{"compound": "adsorbed N atom on Ru(101̄5)", "method": "optB88-vdW//rev-vdW-DF2", "remark": "the same calculation in rev-vdW-DF2 missed its lab check", "ΔE_form (ref. NH₃(g) and H₂(g)) [eV]": -0.32}
{"compound": "one additional N atom incorporated in an amorphous Ti₄₂Si₈N₅₀ matrix", "system": "in one cell, at the highest saddle of the easiest endless path, with nearby atoms Ti 1.89, Ti 1.99, Si 2.21 Å away, without zero-point energy", "method": "PBEsol on rescaled r²SCAN geometries", "remark": "not checked against measurements; exchange with the host's own atoms wasn't searched, and may be easier; for H in metallic glasses such barriers are mostly above the measured ones; a learned potential made the glass", "permeation activation energy E_P per atom with respect to N₂ gas [eV]": 1.15}
{"compound": "cobalt metal (Co)", "space_group": "P6₃/mmc", "system": "unsupported Ø 0.61 nm nanowire with [21̄1̄0] axial orientation, made, 7 atoms/cell", "method": "RPBE on rescaled PBEsol geometries", "N(E_F) [states/(eV atom)]": 1.45}
{"compound": "quartz (silicon(IV) oxide)", "space_group": "P3₂21", "system": "mercury substitutional on silicon, net magnetization 1 μB (q = -1), 0 μB (q = -2), metastable geometry for q = -1", "method": "HISS", "remark": "such values missed their lab check", "energy released on relaxing charge state -1 from the equilibrium geometry of charge state -2 to its own [eV]": 1.06, "energy released on relaxing charge state -2 from the equilibrium geometry of charge state -1 to its own [eV]": 1.26}
{"compound": "atomic H adsorbed on Rh(111) precovered with 15.9 Si per nm²", "system": "1.57 nm² cell", "method": "r²SCAN+rVV10//rev-vdW-DF2", "remark": "the same calculation in rev-vdW-DF2 missed its lab check on clean surfaces; the slab's lower magnetic state isn't used; the clean surface's cell may differ in width", "change in adsorption energy relative to the clean surface (positive = weaker binding) [eV]": 0.45}
{"compound": "Ge dangling-bond defect of the Ge_2O≡Ge type near the interface of Al₂O₃ on Ge(001)", "system": "d = 0.2 Å into Ge, interface 2: lower Ge(001)/Al₂O₃", "method": "TASK", "remark": "one site in one model; shallow levels aren't counted", "stable charge state at the Ge VBM [e]": 1, "defect charge state with the Fermi level at the Ge conduction band edge [e]": -1}
{"compound": "ruthenium monoaluminide (RuAl)", "space_group": "Pm3̄m", "system": "substrate-free layer, 2.95 nm thick, parallel to the (110) plane, 14 atomic layers thick, top surface covered by an ordered hydrogen overlayer at 7.9 atoms nm⁻²", "method": "r2SCAN", "relaxed interlayer distance between layers 1 and 2 from the top [Å]": 2.115, "relaxed interlayer distance between layers 2 and 3 from the top [Å]": 2.100, "relaxed interlayer distance between layers 3 and 4 from the top [Å]": 2.110}
{"compound": "the reaction (CH3)3CNH* + O* → (CH3)3CN* + OH* on Mo(110)", "method": "RPBE//rev-vdW-DF2", "remark": "not checked against measurements", "reaction energy E_rxn, non-interacting separate adsorbates [eV]": 0.06}
{"compound": "cubic diamond (carbon)", "system": "oxygen substitutional next to a lattice vacancy, charge 0, spin 1, about C3v symmetry, nucleus: C with 4 C at 1.50 to 1.56 Å, 1.5 Å from the atom with the most spin, mean of 6 alike", "method": "DD-PBE0 on HSE06 geometries", "¹³C isotropic hyperfine parameter a_iso [MHz]": -6.26, "axial component b of the carbon-13 hyperfine tensor (A∥ = a + 2b) [MHz]": 1.12, "Voronoi spin population of the atom [electrons]": 0.005}
{"compound": "hydroxylated monoclinic ZrO2(-111), with 4.5 bridging OH per nm²", "system": "reaction O-H* + Zr(NMe2)4 → O-Zr(NMe2)3* + HNMe2 (Zr(NMe2)4 = tetrakis(dimethylamido)zirconium), 1.33 nm² cell", "method": "HSE06-D3(BJ)//r²SCAN+rVV10", "remark": "r2SCAN+rVV10 missed its lab check on barriers; a lower path may exist", "TS energy relative to separated reactants [eV]": -2.80}
{"compound": "0.25 ML O(fcc)/Ir(111)-(2×2)", "system": "surface Ir atom (bonded to O and 9 Ir, and to In of the adsorbate; 1.2 Å below the adsorbate-free surface's top heavy atom; one of 3 alike) beside intact adsorbed InMe3, coverage 0.98 × 10¹⁴ cm⁻²", "method": "r²SCAN on r²SCAN+rVV10 geometries", "remark": "at best metastable, as a reacted form is lower", "initial-state Bader charge of Ir (no core hole) [e]": 0.17, "Bader charge of Ir with the core hole (hole charge included) [e]": 0.01}
{"compound": "amorphous In-Ga-Zn-O (In:Ga:Zn = 2:1:1)", "system": "In atom (bonded to 5 O at 2.05 to 2.17 Å), melt-quench model no. 2, without defects", "method": "HSE06 on r²SCAN geometries", "remark": "such values missed their lab check, which had only other elements; a learned potential made the glass; the sign means little, as η is near 1", "¹¹⁵In quadrupolar coupling constant C_Q [MHz]": -181}
{"compound": "bilayer of MoSSe (S-Mo-Se from the bottom) on MoSe2 midway between AbA BaB and AbA CbC stacking", "system": "atomic planes listed from the bottom, A/B/C for anions, layers strained to share one in-plane unit cell", "method": "optB86b-vdW", "remark": "not checked against measurements", "potential step ΔV (upper minus lower vacuum) [mV]": 634.6}
{"compound": "otherwise clean Ge(001)-2×1 under −1.5% in-plane strain", "system": "reaction SiH2* → SiH* + H* (decomposition of an adsorbed fragment; the group's H moves to a surface Ge atom that is bonded to its site) bridging neighbouring atoms of two dimers in one row (Ge and Ge), periodic surface cell, 2.48 nm²", "method": "transition-state theory on rev-vdW-DF2//r²SCAN+rVV10", "remark": "r2SCAN+rVV10 missed its lab check on barriers", "log10[k(300 °C)/s⁻¹]": 4.1, "log10[k(400 °C)/s⁻¹]": 5.5, "log10[k(500 °C)/s⁻¹]": 6.5}
{"compound": "aqueous cleavage of the Si-N bond of Si(SiH3)(NH2)2-NHSiH3 (a cluster model of silicon-rich nitride) by acid hydrolysis with H3O⁺", "system": "1 M etchant, 3 more waters treated explicitly, associative channel", "method": "ωB97M-V/C-PCM//B3LYP-D4", "remark": "this method missed its lab check; no saddle was found, so a constrained structure stands in for it", "ΔG(isolated reactants → Si–N cleavage TS4) at 25 °C [kJ mol⁻¹]": -36.8}
{"compound": "Si-Cl acid hydrolysis of SiH₂(SiH₃)-Cl with H₃O⁺ (halogen-etched Si cluster model, aqueous)", "system": "1 M etchant, 3 more waters treated explicitly, associative channel", "method": "r²SCAN-D4/SMD//B3LYP-D4", "remark": "this method missed its lab check; probably too high, as the hydronium must stay beside the bond", "Gibbs free energy of the reactant complex relative to the separated reactants at 25 °C [kJ mol⁻¹]": 36.9, "relative Gibbs energy of the intermediate adduct (25 °C, separated reactants taken as zero) [kJ mol⁻¹]": 53.1, "free energy of the second transition state (Si–Cl bond breaking and hydrogen transfer) with respect to the isolated reactants at 25 °C [kJ mol⁻¹]": 59.8, "free energy of the product complex with respect to the isolated reactants at 25 °C [kJ mol⁻¹]": 47.8}